Formula, System, Functional, Remark, Isotropic ¹⁷O hyperfine coupling [MHz], Principal ¹⁷O hyperfine value (smallest in size) [MHz], Principal ¹⁷O hyperfine value (middle in size) [MHz], Principal ¹⁷O hyperfine value (largest in size) [MHz]
"InGaZnO₄ (amorphous, low density, 5.53 g/cm³)", "O atom (neighbours Ga at 1.87 Å (which has 4 O), Ga at 1.91 Å (4 O), Ga at 2.01 Å (4 O); 2.73 Å from the defect) at an O vacancy with one H 2.6 Å away (charge 0; as H on metal; the missing O was bonded to 1 Ga and 3 Zn; the metals nearest to the vacant site are Ga at 2.0 Å, Zn at 2.3 Å, Zn at 2.6 Å, Zn at 2.8 Å and Zn at 3.3 Å)", LAK on r2SCAN geometries, not checked against measurements; a learned potential made the glass; the structure isn't a minimum in HSE06; it may ionize in a larger cell; this form is never the stable one in HSE06, -84.2, -77.4, -78.0, -97.1